When the reaction APTES → C9H22NO3Si* + H* (by N-H scission, opening one of the surface's Si-O bonds; APTES = (3-aminopropyl)triethoxysilane) on methylated amorphous SiO2 with 2.8 Si-CH3/nm² and 1.4 OH/nm² (model of SiOCH) (in-plane cell area 1.45 nm², pressure of the gas 10 Pa) is calculated with transition-state theory on optB88-vdW//r²SCAN+rVV10 (remark: r2SCAN+rVV10 missed its lab check on sticking probabilities; one patch of a glass that a learned potential made; the product can fall back, so it assumes a further step that takes 1 s; the slab may have a lower form; with estimated vibrations), the log10 of the net rate per site in s⁻¹, ignoring competing reactions (150 °C) is -8.0, the log10 of the net rate per site in s⁻¹, ignoring competing reactions (250 °C) is -8.8, the log10 of the net rate per site in s⁻¹, ignoring competing reactions (350 °C) is -10.4 and the log10 of the net rate per site in s⁻¹, ignoring competing reactions (450 °C) is -11.6. When 2H-WS2 (P63/mmc) with P on 2.08% of the S sites (7.7×10²⁰ cm⁻³) (bulk layered crystal, periodic array of neutral dopants, at the undoped r2SCAN+rVV10 lattice, no spin-orbit coupling) is calculated with r²SCAN on r²SCAN+rVV10 geometries (remark: the same calculation in HSE06 missed its lab check), the optical effective mass (undoped host with as many holes in rigid bands) is 0.791 m_e and the unscreened plasma energy (undoped host with as many holes in rigid bands) is 1.16 eV. When a hafnium substitutional (HfSi) in c-Si is calculated with r²SCAN, the unpaired electrons (charge +2) is 0.0, the unpaired electrons (charge +1) is 1, the unpaired electrons (charge 0) is 0.0 and the local moment on the Hf atom (charge +1, in its PAW sphere) is 0.24 μB. When a surface Al atom (bonded to 4 O, and to C of the adsorbate; 0.9 Å below the adsorbate-free surface's top heavy atom) beside reacted AlMe3 (split into C2H6Al (on Al and O) and CH3 (on Al)) on clean amorphous Al2O3 (0.90 nm⁻² coverage) is calculated with PBEsol ΔSCF on r²SCAN+rVV10 geometries (remark: its lab check passed, but had no case like this; one small patch, and a learned potential made the glass; other products may be lower), the core-level Al 2p3/2 binding-energy shift (relative to the substrate's own line) is -0.36 eV. When InGaZnO4 (R3m) containing 1.4×10²¹ cm⁻³ of Ce_Ga defects (11.1% of Ga sites) (Ga and Zn ordered into separate layers, periodic impurities in the neutral charge state, lattice vectors from r2SCAN before doping, SOC off) is calculated with LAK on r²SCAN geometries (remark: the same calculation in HSE06 missed its lab check; dopant states pin the Fermi level, so the carrier count is an estimate), the computed change in the band gap on doping (between the host-like band edges) is 0.113 eV. When Si at the Σ9 symmetric tilt grain boundary with [1-10] tilt axis and (114) habit plane in fcc Ir (one solute per 1.25 nm² of boundary area) is calculated with PBEsol (remark: only its sign in r2SCAN was checked against measurements; the parted cell's thin grains changed as it relaxed), the Rice-Wang change in the work of separation per solute atom (negative if embrittling) (solute left where the cleavage finds it) is -0.38 eV. We ran PBEsol ΔSCF on HSE06 geometries on an O atom (bonded to 3 Zr at 2.04 to 2.13 Å; 5.3 Å into the amorphous ZrO2 from the interface) in a stack of amorphous ZrO2/amorphous SiO2 heterostructure (remark: atoms' shifts narrowly missed their lab check; one small model of the interface) and found that its core-level O 1s binding-energy shift (relative to the mean line inside the amorphous ZrO2) is 0.24 eV, its initial-state part of the O 1s shift (relative to the mean line inside the amorphous ZrO2) is 0.20 eV and its final-state (screening) part of the O 1s shift (relative to the mean line inside the amorphous ZrO2) is 0.04 eV. When one N atom replacing one O atom in amorphous In-Ga-Zn oxide (In:Ga:Zn atomic ratio 3:1:1) (O site, originally CN = 3 with r(O–In) = 2.09, 2.12, 2.15 Å) is calculated with r²SCAN (remark: a learned potential made the glass; not checked against measurements, and a related check on crystals missed; a single hole may be bound too weakly; one site in one model), the transition level below conduction band (+1/0) is 0.70 eV, the transition level below conduction band (0/-1) is -0.16 eV, the transition level above valence band (+1/0) is 0.54 eV and the transition level above valence band (0/-1) is 1.40 eV. We ran harmonic transition-state theory on rev-vdW-DF2 on the reaction SiHBr3* → SiBr3* + H* on Mo(321) (remark: this method missed its lab check on barriers; it probably has a faster way to split; only an estimate, as no saddle converged; a reactant or product has no intact minimum) and found that its log10 of the backward rate constant in s⁻¹ (300 °C, per site at unit coverages) is -3.3. We ran harmonic transition-state theory on r²SCAN+rVV10//rev-vdW-DF2 on the elementary step cyclo[CH(SiH3)CHCHCHCH]* ⟶ cyclo[CH(SiH2)CHCHCHCH]* + H* on the Si-terminated (111) facet of TiSi2 in the C54 structure (remark: the same calculation in rev-vdW-DF2 missed its lab check on barriers) and found that its log10 of the forward rate constant in s⁻¹ (200 °C) is 11.5, its log10 of the forward rate constant in s⁻¹ (300 °C) is 11.6, its log10 of the forward rate constant in s⁻¹ (400 °C) is 11.7, its log10 of the backward rate constant in s⁻¹ (300 °C, per site at unit coverages) is 8.8 and its log10 of the reaction probability per collision from the gas (300 °C) is -0.2. We ran RPBE + defect scattering theory on a carbon dopant on a gold site (CAu) in Al2 Au1 in Fm-3m, no. 225 (remark: not checked against measurements; spin-orbit coupling would change it; another form has nearly the same energy) and found that its residual resistivity in the dilute limit is 12.4 μΩ cm per at.%. When grain boundary diffusion of Pt along the Σ5 (310)[001] symmetric tilt grain boundary in fcc Cu is calculated with PBEsol (remark: the same calculation in r2SCAN missed its lab check), the migration barrier of the pair of substitutional Pt and a vacancy on Cu sites (along [001]) is 0.94 eV, the migration barrier of the pair of substitutional Pt and a vacancy on Cu sites (along [1-30]) is 1.11 eV, the migration barrier of the Pt interstitial or interstitialcy (along [001]) is 1.11 eV and the migration barrier of the Pt interstitial or interstitialcy (along [1-30]) is 1.24 eV. We ran ωB97X-D3(BJ) on the gas-phase reaction Si(OCH3)3(CH2CH2CH3) + SiF(OSiH3)3 → SiF(OCH3)2(CH2CH2CH3) + Si(OCH3)(OSiH3)3 (second reactant: a molecular model of a fluoride; surface modeled: silica) and found that its Si-O distance (reacting bond in the first reactant) is 1.64 Å, its Si-O Mayer bond order (reacting bond in the first reactant) is 1.21, its Hirshfeld charge on the Si in the first reactant is 0.51 e, its Si-F distance (reacting bond in the second reactant) is 1.58 Å, its Si-F Mayer bond order (reacting bond in the second reactant) is 1.22 and its Hirshfeld charge on the Si at the reaction site in the second reactant is 0.63 e. We ran RPBE + defect scattering theory on a chlorine interstitial defect (Cl_i) in Al3 Lu1 in Pm-3m, no. 221 (remark: not checked against measurements; a host atom left its site as it relaxed) and found that its residual resistivity in the dilute limit is 30.7 μΩ cm per at.%. When a Ge vacancy near the interface of coherently strained Si0.5Ge0.5 on a Si(001) substrate (2.1 Å into Si0.5Ge0.5 from interface no. 1, site having 2 Ge and 2 Si atoms as bonding partners) is calculated with r²SCAN (remark: one site in one model; shallow levels aren't counted), the stable charge with the Fermi level at the VBM of Si0.5Ge0.5 is 0.00 e and the stable charge with the Fermi level at the CBM of Si0.5Ge0.5 is -2 e. When a calcium dopant on a tungsten site (CaW) in 2H-WSe2 in P63/mmc, no. 194 is calculated with r²SCAN+rVV10 with HSE06 band edges, the transition level above valence band (0/-1) is 0.32 eV, the transition level below conduction band (0/-1) is 1.18 eV, the transition level above valence band (-1/-2) is 1.05 eV and the transition level below conduction band (-1/-2) is 0.45 eV.